Relaxed structures from a DFT study of these cases:
- a regular Ge-Ge bond with added 2 F near the interface of nitrided GeO2 on Ge(001)
- a regular Ge-Ge bond near the interface of nitrided GeO2 on Ge(001)

They can include metastable forms and reference structures, such as a clean host or a free molecule. Learned potentials proposed many of the starting structures, and made any amorphous part.

A periodic cell (F2Ge125H4N8O56, charge +2), relaxed in r2SCAN:
195
Lattice="11.3532 0 0 0 11.3532 0 0.4159 -0.037 28.0251" pbc="T T T"
O 5.539 0.096 0.175
O 5.646 5.445 0.239
O 0.031 6.816 0.394
Ge 10.346 3.997 0.551
Ge 6.909 6.625 0.701
Ge 4.518 10.107 0.82
Ge 1.191 0.95 0.897
Ge 4.423 4.411 1.014
Ge 10.701 10.576 0.996
Ge 7.294 1.564 1.128
Ge 1.585 7.278 1.152
F 8.537 2.889 1.456
Ge 8.795 5.594 1.979
Ge 5.854 8.457 2.096
Ge 0.194 2.733 2.259
Ge 2.967 11.319 2.295
Ge 8.773 11.343 2.292
Ge 5.714 2.86 2.419
Ge 2.923 5.691 2.411
Ge 0.24 8.81 2.435
Ge 10.094 7.136 3.51
Ge 7.325 4.322 3.611
Ge 7.301 9.847 3.569
Ge 4.336 1.395 3.741
Ge 10.076 1.466 3.749
Ge 1.549 4.178 3.704
Ge 4.417 7.163 3.671
Ge 1.669 10.03 3.905
Ge 0.123 5.69 5.026
Ge 5.867 11.301 5.035
Ge 8.663 2.9 5.122
Ge 5.88 5.728 5.058
Ge 8.69 8.477 5.061
Ge 0.159 0.087 5.2
Ge 2.96 2.82 5.183
Ge 3.062 8.528 5.202
Ge 7.258 1.409 6.465
Ge 4.44 4.285 6.474
Ge 10.09 4.306 6.516
Ge 1.575 7.064 6.485
Ge 7.26 7.124 6.517
Ge 10.1 9.927 6.496
Ge 1.557 1.455 6.629
Ge 4.483 9.949 6.557
Ge 8.68 0.007 7.926
Ge 5.836 2.833 7.898
Ge 3.009 5.672 7.938
Ge 8.676 5.711 7.94
Ge 0.173 8.501 7.914
Ge 3.02 -0.003 7.962
Ge 0.133 2.895 7.997
Ge 5.867 8.524 7.992
Ge 4.427 1.432 9.336
Ge 7.244 4.272 9.3
Ge 10.102 7.117 9.342
Ge 1.606 9.896 9.34
Ge 10.071 1.439 9.379
Ge 1.591 4.274 9.38
Ge 4.416 7.093 9.377
Ge 7.288 9.958 9.367
Ge 0.18 11.319 10.745
Ge 5.844 0.021 10.766
Ge 3.009 2.821 10.78
Ge 8.625 2.896 10.782
Ge 0.166 5.712 10.777
Ge 5.849 5.653 10.787
Ge 3.003 8.505 10.837
Ge 8.7 8.528 10.785
Ge 1.612 1.353 12.159
Ge 7.181 1.495 12.175
Ge 4.441 4.209 12.191
Ge 10.052 4.342 12.168
Ge 1.565 7.073 12.243
Ge 7.279 7.096 12.176
Ge 4.477 9.941 12.202
Ge 10.133 9.919 12.189
Ge 11.464 2.808 13.444
Ge 8.666 0.068 13.473
Ge 3.021 5.601 13.607
Ge 5.889 8.494 13.636
Ge 3.076 -0.007 13.656
Ge 5.762 2.812 13.743
Ge 8.675 5.766 13.7
Ge 11.486 8.474 13.706
Ge 10.032 1.48 14.886
Ge 1.531 4.104 14.866
Ge 7.33 10.037 14.921
Ge 7.274 4.25 15.023
Ge 4.438 7.043 14.988
Ge 1.654 9.899 15.001
Ge 4.377 1.36 15.268
Ge 9.984 7.215 15.267
Ge 11.559 0.095 16.18
Ge 0.336 5.715 16.246
Ge 8.71 2.872 16.389
Ge 5.981 5.794 16.425
Ge 2.775 8.154 16.398
Ge 2.509 2.542 16.54
Ge 9.051 9.275 16.52
O 1.641 6.833 16.566
Ge 5.967 11.258 16.552
O 7.119 7.106 16.854
N 1.217 1.323 17.214
H 9.646 3.715 17.246
N 10.462 10.305 17.184
O 4.963 10.111 17.467
Ge 7.218 1.599 17.823
O 11.512 4.779 17.754
N 2.925 3.598 18.037
O 5.348 5.265 17.99
O 5.685 2.492 18.053
O 3.224 8.17 18.097
N 8.088 9.375 18.11
Ge 7.329 7.759 18.493
Ge 4.665 3.782 18.633
Ge 4.578 9 18.781
Ge 11.101 9.618 18.799
O 1.385 10.232 18.766
Ge 1.569 0.626 18.861
Ge 1.497 4.426 18.858
O 11.24 7.882 18.882
O 3.237 0.926 19.261
N 8.195 1.129 19.344
O 8.449 6.695 19.253
O 5.779 7.834 19.261
Ge 8.414 10.619 19.488
O 1.882 5.944 19.611
O 8.652 3.98 19.825
O 10.019 10.187 20.068
O 0.485 0.889 20.193
O 0.723 3.575 20.153
Ge 0.527 6.894 20.194
O 4.139 9.71 20.299
O 4.757 3.782 20.378
Ge 8.9 5.588 20.506
O 7.105 10.097 20.5
Ge 3.92 0.03 20.612
Ge 8.459 2.433 20.675
O 5.407 0.892 20.864
O 10.57 5.952 20.895
Ge 11.604 2.288 21.199
O 1.298 7.878 21.397
Ge 5.386 2.546 21.464
O 9.913 2.271 21.657
O 7.096 2.744 21.775
O 7.907 5.731 21.936
O 2.886 0.119 22
Ge 7.127 9.969 22.239
O 8.16 8.557 22.417
O 1.246 2.322 22.647
O 8.052 0.003 22.838
O 4.219 2.574 22.792
H 5.735 9.891 22.812
Ge 2.785 1.554 23.001
Ge 7.631 7.04 23.059
Ge 1.603 7.527 23.074
O 5.912 7.185 23.324
O 1.629 5.763 23.371
O 3.195 8.135 23.514
O 11.642 8.475 23.751
Ge 4.528 7.348 24.35
O 8.621 6.83 24.466
Ge 8.401 0.099 24.552
O 2.873 0.913 24.615
O 4.131 5.708 24.816
Ge 2.447 5.237 24.863
O 9.284 9.98 24.918
O 9.125 1.636 24.956
Ge 10.947 9.449 25.009
O 11.7 11.028 25.239
O 2.508 3.539 25.284
O 6.802 11.278 25.333
Ge 1.94 0.047 25.818
N 7.987 4.262 25.841
O 4.92 8.318 25.759
H 6.977 4.183 25.891
Ge 8.618 5.939 25.948
O 1.722 6.423 25.936
O 4.906 1.92 26.119
O 2.508 9.789 26.211
Ge 8.807 2.714 26.325
O 10.299 5.633 26.37
O 10.98 8.401 26.405
Ge 3.323 2.599 26.569
Ge 6.228 0.917 26.651
Ge 11.564 6.784 26.692
Ge 3.854 8.968 26.993
O 7.897 7.046 27.116
N 2.195 1.253 27.172
O 10.29 2.907 27.218
N 7.612 1.822 27.359
H 10.639 10.08 27.662
O 3.711 3.727 27.846
F 0.957 4.378 27.797
O 3.19 7.634 27.935

A periodic cell (F2Ge125H4N8O56), relaxed in r2SCAN:
195
Lattice="11.3532 0 0 0 11.3532 0 0.4159 -0.037 28.0251" pbc="T T T"
O 5.547 5.58 0.161
O 9.081 2.591 0.273
O 11.288 6.293 0.274
Ge 6.878 6.638 0.746
Ge 4.428 10.008 0.705
Ge 1.237 0.978 0.844
Ge 10.111 3.994 0.836
Ge 4.377 4.476 0.942
Ge 10.688 10.67 0.937
Ge 1.409 7.08 1.025
Ge 7.235 1.43 1.191
F 5.963 0.075 1.462
Ge 8.652 5.595 2.119
Ge 5.9 8.523 2.052
Ge 0.328 2.802 2.24
Ge 0.18 8.764 2.24
Ge 2.993 11.312 2.227
Ge 5.781 2.981 2.347
Ge 8.88 0.104 2.361
Ge 2.908 5.726 2.394
Ge 10.085 7.143 3.511
Ge 4.448 7.207 3.621
Ge 7.362 9.896 3.561
Ge 4.397 1.423 3.651
Ge 7.288 4.319 3.728
Ge 10.179 1.562 3.778
Ge 1.617 4.216 3.757
Ge 1.637 9.979 3.766
Ge 0.139 5.708 5.018
Ge 5.893 11.329 4.987
Ge 0.214 0.07 5.139
Ge 5.856 5.774 5.075
Ge 3.056 8.548 5.128
Ge 8.708 8.501 5.051
Ge 3.031 2.808 5.153
Ge 8.693 2.906 5.158
Ge 7.276 1.398 6.476
Ge 4.46 4.291 6.49
Ge 10.112 4.335 6.534
Ge 1.605 7.084 6.471
Ge 7.277 7.15 6.52
Ge 10.134 9.947 6.481
Ge 4.486 9.974 6.506
Ge 1.603 1.442 6.593
Ge 3.048 0.004 7.937
Ge 8.709 0.007 7.912
Ge 5.87 2.845 7.887
Ge 3.023 5.683 7.923
Ge 8.691 5.735 7.933
Ge 0.205 8.521 7.889
Ge 0.17 2.888 7.956
Ge 5.866 8.552 7.954
Ge 4.452 1.437 9.327
Ge 7.274 4.283 9.304
Ge 10.132 7.138 9.332
Ge 1.637 9.906 9.335
Ge 10.103 1.445 9.37
Ge 1.613 4.274 9.368
Ge 4.436 7.109 9.37
Ge 7.303 9.961 9.355
Ge 5.87 0.029 10.74
Ge 0.19 5.721 10.747
Ge 0.205 11.322 10.726
Ge 3.033 2.824 10.757
Ge 8.661 2.907 10.759
Ge 5.871 5.665 10.763
Ge 3.027 8.516 10.825
Ge 8.716 8.532 10.761
Ge 1.637 1.354 12.152
Ge 7.211 1.499 12.158
Ge 4.453 4.226 12.18
Ge 10.09 4.349 12.163
Ge 1.58 7.081 12.237
Ge 7.309 7.097 12.174
Ge 10.148 9.921 12.179
Ge 4.508 9.953 12.2
Ge 8.686 0.078 13.44
Ge 11.491 2.808 13.416
Ge 3.104 -0.001 13.641
Ge 3.03 5.602 13.579
Ge 5.921 8.498 13.612
Ge 5.791 2.824 13.707
Ge 8.714 5.772 13.687
Ge 11.495 8.476 13.686
Ge 10.063 1.474 14.865
Ge 1.535 4.11 14.863
Ge 7.367 10.042 14.911
Ge 7.307 4.25 15.013
Ge 4.459 7.041 14.965
Ge 1.672 9.9 14.989
Ge 4.402 1.386 15.256
Ge 10.008 7.22 15.297
Ge 11.589 0.103 16.143
Ge 0.353 5.704 16.25
Ge 2.788 8.135 16.343
Ge 8.742 2.862 16.371
Ge 6.003 5.792 16.387
Ge 2.546 2.57 16.52
Ge 9.072 9.288 16.509
Ge 5.987 11.273 16.509
O 1.707 6.772 16.564
O 7.119 7.134 16.817
N 1.248 1.341 17.187
H 9.679 3.705 17.227
N 10.486 10.327 17.172
O 4.974 10.158 17.465
Ge 7.259 1.57 17.806
O 11.555 4.773 17.785
N 2.98 3.631 18.031
O 5.42 5.256 17.98
O 3.238 8.173 18.048
O 5.726 2.467 18.061
N 8.102 9.392 18.119
Ge 7.33 7.775 18.452
Ge 4.725 3.778 18.621
Ge 4.581 9.006 18.732
Ge 1.589 0.64 18.826
O 11.222 7.87 18.818
Ge 11.147 9.616 18.753
O 1.429 10.24 18.761
Ge 1.563 4.463 18.87
O 8.43 6.689 19.217
O 5.792 7.861 19.237
O 3.246 0.95 19.267
N 8.2 1.086 19.362
Ge 8.476 10.585 19.522
O 1.862 6.001 19.641
O 8.551 3.967 19.819
O 0.46 0.937 20.119
O 10.1 10.172 20.051
O 0.937 3.596 20.244
Ge 0.437 6.883 20.162
O 4.154 9.696 20.263
O 4.852 3.772 20.372
Ge 8.811 5.581 20.485
Ge 3.935 0.01 20.583
Ge 8.473 2.41 20.666
O 7.35 9.974 20.695
O 5.437 0.847 20.832
O 10.501 5.882 20.833
Ge 11.654 2.299 21.186
Ge 5.419 2.497 21.445
O 1.029 7.927 21.419
O 9.955 2.349 21.621
O 7.13 2.642 21.816
O 7.78 5.766 21.886
O 2.892 0.081 21.964
Ge 7.403 9.98 22.44
O 1.248 2.234 22.671
O 4.224 2.529 22.748
O 8.181 8.442 22.849
Ge 2.809 1.492 22.997
O 5.578 7.405 22.961
H 6.008 10.142 22.98
O 8.549 11.242 22.966
Ge 7.28 6.969 23.054
Ge 1.362 7.497 23.073
O 1.469 5.714 23.218
O 2.911 8.162 23.549
O 11.397 8.324 23.893
Ge 4.337 7.356 24.193
O 4.007 5.666 24.532
O 2.986 0.801 24.588
O 7.417 6.28 24.634
Ge 8.6 0.112 24.713
Ge 2.343 5.144 24.661
O 6.855 0.174 25.03
O 2.468 3.467 25.154
Ge 10.989 9.394 25.214
O 0.431 10.967 25.169
O 9.378 1.578 25.338
O 9.321 9.968 25.318
O 10.142 5.973 25.624
O 4.771 8.177 25.679
Ge 2.016 -0.009 25.81
O 1.58 6.173 25.832
O 4.976 2.183 26.006
Ge 8.438 5.828 25.955
H 6.988 4.002 26.169
N 7.992 4.111 26.296
O 2.461 9.728 26.273
Ge 6.034 0.835 26.436
Ge 3.332 2.633 26.484
Ge 11.447 6.63 26.577
O 11.237 8.379 26.631
Ge 8.685 2.495 26.689
Ge 3.733 8.734 27.003
N 2.197 1.289 27.096
F 11.119 4.063 27.185
O 8.114 6.982 27.248
O 5.087 10.986 27.227
N 7.419 1.423 27.41
H 10.49 10.401 27.596
O 2.917 7.333 27.706
O 3.603 3.769 27.809

A periodic cell (F2Ge125H4N8O56, charge -1, net moment 1 μB), relaxed in r2SCAN:
195
Lattice="11.3532 0 0 0 11.3532 0 0.4159 -0.037 28.0251" pbc="T T T"
O 5.53 0.037 0.158
O 5.662 5.393 0.2
O 0.05 6.727 0.392
Ge 10.384 3.962 0.535
Ge 6.923 6.569 0.71
Ge 4.523 10.051 0.845
Ge 1.21 0.911 0.906
Ge 4.446 4.376 1.02
Ge 10.713 10.554 1.001
Ge 7.31 1.53 1.152
Ge 1.595 7.24 1.165
F 8.54 2.868 1.438
Ge 8.82 5.558 1.959
Ge 5.886 8.415 2.088
Ge 0.219 2.708 2.245
Ge 2.98 11.285 2.295
Ge 8.793 11.317 2.3
Ge 5.724 2.827 2.425
Ge 2.946 5.659 2.407
Ge 0.251 8.777 2.427
Ge 10.101 7.099 3.518
Ge 7.34 4.302 3.618
Ge 7.315 9.819 3.58
Ge 1.568 4.146 3.712
Ge 4.437 7.138 3.677
Ge 4.347 1.36 3.753
Ge 10.094 1.451 3.756
Ge 1.675 10 3.909
Ge 0.146 5.665 5.01
Ge 5.901 5.708 5.05
Ge 8.716 8.459 5.047
Ge 5.887 11.282 5.026
Ge 8.675 2.881 5.117
Ge 0.177 0.067 5.189
Ge 2.984 2.803 5.175
Ge 3.075 8.501 5.194
Ge 7.278 1.384 6.474
Ge 4.468 4.261 6.48
Ge 10.114 4.285 6.516
Ge 1.594 7.031 6.49
Ge 7.284 7.107 6.516
Ge 10.122 9.904 6.502
Ge 1.579 1.435 6.627
Ge 4.501 9.927 6.555
Ge 8.715 -0.004 7.907
Ge 5.868 2.819 7.884
Ge 3.042 5.656 7.923
Ge 8.705 5.698 7.92
Ge 0.207 8.486 7.894
Ge 3.043 11.334 7.944
Ge 0.159 2.875 7.984
Ge 5.89 8.507 7.975
Ge 4.455 1.413 9.329
Ge 7.279 4.257 9.295
Ge 10.138 7.102 9.335
Ge 1.636 9.876 9.338
Ge 10.1 1.418 9.384
Ge 1.622 4.258 9.374
Ge 4.443 7.076 9.38
Ge 7.318 9.944 9.355
Ge 5.878 0.007 10.74
Ge 0.217 11.304 10.723
Ge 3.041 2.804 10.759
Ge 8.669 2.897 10.754
Ge 5.891 5.645 10.758
Ge 0.207 5.704 10.757
Ge 3.043 8.501 10.819
Ge 8.732 8.515 10.757
Ge 7.224 1.486 12.149
Ge 1.647 1.333 12.153
Ge 4.472 4.21 12.17
Ge 10.097 4.33 12.162
Ge 1.598 7.071 12.238
Ge 7.322 7.083 12.168
Ge 4.516 9.932 12.202
Ge 10.164 9.904 12.177
Ge 8.7 0.068 13.43
Ge 11.507 2.797 13.408
Ge 3.121 -0.014 13.635
Ge 3.061 5.596 13.571
Ge 5.943 8.49 13.604
Ge 5.807 2.811 13.694
Ge 8.741 5.775 13.672
Ge 11.513 8.465 13.683
Ge 1.564 4.098 14.844
Ge 10.082 1.461 14.856
Ge 7.399 10.02 14.906
Ge 7.323 4.251 14.981
Ge 4.486 7.037 14.967
Ge 1.686 9.889 14.986
Ge 4.428 1.366 15.24
Ge 10.032 7.208 15.293
Ge 0.256 0.097 16.144
Ge 0.388 5.701 16.223
Ge 8.764 2.879 16.337
Ge 2.81 8.131 16.34
Ge 6.032 5.78 16.379
Ge 2.574 2.551 16.491
Ge 9.127 9.28 16.491
Ge 6.029 11.276 16.488
O 1.736 6.765 16.593
O 7.185 7.082 16.834
N 1.273 1.333 17.178
H 9.694 3.72 17.201
N 10.508 10.347 17.203
O 5.014 10.213 17.506
Ge 7.28 1.598 17.768
O 11.564 4.769 17.758
N 2.989 3.606 18.007
O 5.437 5.24 17.969
O 3.265 8.211 18.044
O 5.743 2.451 18.116
N 8.137 9.382 18.082
Ge 7.37 7.771 18.45
Ge 4.723 3.773 18.607
Ge 4.619 9.024 18.729
Ge 1.599 0.651 18.823
Ge 1.573 4.44 18.83
Ge 11.152 9.638 18.79
O 1.438 10.252 18.815
O 11.286 7.898 18.872
O 5.815 7.851 19.211
O 3.248 0.971 19.292
N 8.241 1.123 19.313
O 8.482 6.742 19.278
Ge 8.464 10.616 19.455
O 1.939 5.97 19.582
O 8.659 3.99 19.785
O 0.45 0.953 20.101
O 10.055 10.173 20.068
O 0.905 3.617 20.215
Ge 0.565 6.888 20.163
O 4.169 9.697 20.269
O 4.787 3.781 20.364
Ge 8.928 5.588 20.48
O 7.164 10.093 20.487
Ge 3.934 0.01 20.591
Ge 8.483 2.435 20.628
O 5.426 0.857 20.875
O 10.608 5.927 20.852
Ge 11.639 2.317 21.162
Ge 5.402 2.525 21.429
O 1.305 7.853 21.405
O 9.944 2.336 21.616
O 7.117 2.723 21.737
O 7.946 5.708 21.923
O 2.894 0.082 21.98
Ge 7.17 9.952 22.22
O 8.181 8.526 22.421
O 1.243 2.263 22.64
O 4.223 2.548 22.756
H 5.774 9.872 22.785
O 8.099 11.32 22.849
Ge 2.796 1.518 22.98
Ge 7.642 7.006 23.051
Ge 1.615 7.479 23.074
O 1.659 5.71 23.345
O 5.92 7.155 23.305
O 3.209 8.088 23.505
O 11.654 8.422 23.763
Ge 4.543 7.31 24.349
O 8.615 6.777 24.463
Ge 8.426 0.054 24.568
O 2.888 0.867 24.588
Ge 2.468 5.185 24.846
O 4.152 5.663 24.793
O 9.314 9.935 24.937
O 9.14 1.596 24.961
Ge 10.98 9.403 25.033
O 0.378 10.985 25.232
O 2.541 3.49 25.262
O 6.825 11.233 25.335
Ge 1.973 0.012 25.813
O 4.934 8.267 25.76
N 7.991 4.216 25.861
O 1.732 6.388 25.887
Ge 8.632 5.894 25.954
O 4.922 1.868 26.098
H 6.997 4.155 26.058
O 2.552 9.751 26.166
Ge 8.822 2.665 26.346
O 10.329 5.596 26.304
O 11.027 8.356 26.425
Ge 3.347 2.559 26.572
Ge 6.239 0.87 26.66
Ge 11.594 6.724 26.696
Ge 3.867 8.925 27.006
O 7.919 7.002 27.116
N 2.22 1.214 27.163
O 10.317 2.842 27.209
N 7.619 1.775 27.368
F 0.982 4.312 27.71
H 10.639 10.093 27.658
O 3.745 3.701 27.822
O 3.152 7.579 27.886

A periodic cell (F2Ge125H4N8O56), relaxed in r2SCAN:
195
Lattice="11.3532 0 0 0 11.3532 0 0.4159 -0.037 28.0251" pbc="T T T"
O 5.667 0.037 0.207
O 0.051 6.153 0.21
O 5.792 5.514 0.279
F 1.66 3.726 0.658
Ge 1.183 0.879 0.819
Ge 7.021 6.663 0.84
Ge 4.559 10.059 0.822
Ge 10.005 4.07 0.922
Ge 4.525 4.426 0.908
Ge 10.64 10.544 0.937
Ge 1.471 7.025 1.034
Ge 7.245 1.43 1.173
F 8.642 2.813 1.493
Ge 0.487 2.904 1.971
Ge 5.908 8.485 2.124
Ge 2.943 11.258 2.247
Ge 2.966 5.631 2.335
Ge 8.645 5.633 2.306
Ge 0.167 8.662 2.255
Ge 8.839 0.01 2.38
Ge 5.703 2.836 2.394
Ge 4.437 7.13 3.626
Ge 10.103 7.131 3.619
Ge 7.336 9.858 3.612
Ge 4.317 1.35 3.714
Ge 10.218 1.582 3.662
Ge 1.614 4.176 3.733
Ge 7.245 4.214 3.762
Ge 1.613 9.894 3.783
Ge 0.155 5.651 5.047
Ge 5.861 11.288 5.027
Ge 0.156 0.033 5.087
Ge 8.7 2.809 5.135
Ge 5.83 5.7 5.089
Ge 3.046 8.475 5.136
Ge 8.686 8.476 5.111
Ge 2.97 2.771 5.185
Ge 7.26 1.369 6.489
Ge 4.424 4.244 6.51
Ge 10.086 4.269 6.521
Ge 1.595 7.034 6.5
Ge 7.25 7.088 6.533
Ge 4.457 9.915 6.521
Ge 10.124 9.929 6.499
Ge 1.546 1.373 6.587
Ge 5.846 2.808 7.896
Ge 3.003 5.639 7.95
Ge 8.684 5.684 7.931
Ge 0.186 8.484 7.896
Ge 3.017 11.316 7.935
Ge 8.686 11.33 7.924
Ge 0.141 2.84 7.957
Ge 5.844 8.501 7.964
Ge 4.422 1.401 9.325
Ge 7.252 4.251 9.305
Ge 10.115 7.098 9.334
Ge 1.614 9.87 9.341
Ge 10.075 1.416 9.38
Ge 1.581 4.229 9.373
Ge 4.414 7.071 9.385
Ge 7.28 9.924 9.354
Ge 5.844 -0.002 10.734
Ge 0.183 11.294 10.724
Ge 3.011 2.794 10.76
Ge 8.636 2.882 10.762
Ge 5.856 5.638 10.768
Ge 0.176 5.689 10.755
Ge 3.006 8.487 10.83
Ge 8.696 8.5 10.754
Ge 1.612 1.329 12.148
Ge 7.183 1.474 12.152
Ge 4.431 4.206 12.178
Ge 10.063 4.328 12.161
Ge 1.569 7.054 12.247
Ge 7.288 7.078 12.174
Ge 4.484 9.931 12.199
Ge 10.125 9.893 12.169
Ge 8.666 0.056 13.424
Ge 11.469 2.789 13.404
Ge 3.036 5.594 13.598
Ge 5.906 8.49 13.61
Ge 3.077 11.331 13.634
Ge 5.766 2.806 13.697
Ge 8.695 5.761 13.683
Ge 11.469 8.455 13.677
Ge 10.037 1.456 14.846
Ge 1.511 4.101 14.842
Ge 7.349 10.037 14.906
Ge 7.279 4.244 14.994
Ge 4.467 7.049 14.994
Ge 1.637 9.883 14.978
Ge 4.372 1.376 15.236
Ge 9.982 7.216 15.294
Ge 11.553 0.087 16.133
Ge 0.326 5.695 16.228
Ge 8.719 2.857 16.337
Ge 2.753 8.131 16.335
Ge 6.028 5.796 16.407
Ge 2.512 2.558 16.486
Ge 9.04 9.281 16.516
Ge 5.959 11.278 16.485
O 1.689 6.753 16.552
O 7.247 7.016 16.923
N 1.206 1.341 17.157
H 9.654 3.69 17.207
N 10.451 10.325 17.181
O 4.939 10.148 17.416
Ge 7.224 1.589 17.769
O 11.519 4.774 17.77
O 5.697 2.482 18.044
N 2.949 3.634 17.981
O 5.383 5.267 17.971
O 3.16 8.222 18.048
N 8.059 9.411 18.121
Ge 7.317 7.79 18.513
Ge 4.682 3.788 18.586
Ge 4.533 9.027 18.703
Ge 1.539 0.669 18.806
Ge 1.547 4.473 18.829
Ge 11.104 9.64 18.778
O 1.381 10.269 18.796
O 11.211 7.897 18.872
O 3.212 0.971 19.197
O 5.726 7.858 19.184
N 8.184 1.146 19.322
O 8.376 6.899 19.539
Ge 8.43 10.638 19.5
O 1.886 6.013 19.576
O 8.513 4.061 19.817
O 0.387 0.997 20.073
O 10.039 10.205 20.061
O 0.984 3.619 20.237
Ge 0.49 6.89 20.168
O 4.143 9.733 20.237
O 4.786 3.809 20.337
Ge 3.897 0.049 20.526
Ge 8.424 2.475 20.625
Ge 8.859 5.614 20.582
O 7.234 10.133 20.654
O 5.385 0.895 20.808
O 10.575 5.858 20.827
Ge 11.605 2.353 21.151
Ge 5.364 2.544 21.41
O 1.156 7.865 21.445
O 9.906 2.422 21.581
O 7.075 2.698 21.771
O 2.808 0.146 21.868
O 8.002 5.702 22.117
Ge 7.346 10.018 22.39
O 8.24 8.513 22.595
O 1.175 2.273 22.651
O 4.168 2.578 22.714
Ge 2.744 1.539 22.927
O 5.716 7.365 22.987
H 5.968 10.086 22.999
O 8.415 11.295 23.011
Ge 7.445 7.05 23.08
Ge 1.523 7.427 23.086
O 1.638 5.655 23.293
O 3.064 8.116 23.558
O 11.556 8.244 23.918
Ge 4.49 7.334 24.227
O 2.919 0.807 24.479
O 4.198 5.637 24.572
Ge 8.659 0.018 24.747
Ge 2.54 5.106 24.732
O 7.703 6.85 24.779
O 9.391 1.544 25.22
O 2.616 3.422 25.212
Ge 11.113 9.339 25.202
O 9.437 9.859 25.211
O 0.475 10.94 25.24
O 7.019 11.214 25.419
H 7.036 4.12 25.637
N 8.044 4.206 25.719
O 10.327 5.851 25.654
O 4.922 8.159 25.721
Ge 2.079 0.018 25.774
Ge 8.588 5.908 25.925
O 1.812 6.173 25.907
O 4.888 1.572 26.026
O 2.667 9.774 26.14
Ge 8.867 2.756 26.413
Ge 3.461 2.552 26.541
Ge 11.61 6.602 26.545
O 11.391 8.343 26.629
Ge 6.33 0.868 26.666
Ge 3.9 8.858 26.982
N 2.279 1.233 27.123
O 10.267 3.389 27.284
N 7.639 1.867 27.422
O 4.347 3.796 27.378
O 8.407 6.863 27.395
H 10.426 10.231 27.61
O 3.071 7.585 27.877
